anatase TiO2 (space group No. 141), Al–N defect pair (Al_Ti–N_O), charge +4, C1 symmetry by RPBE at r²SCAN's lattice (remark: the structure may be metastable in r2SCAN) → mean N–O distance (defect N to 2 O neighbours) 1.276 angstrom, mean Al–O distance (defect Al to 2 O neighbours) 1.762 angstrom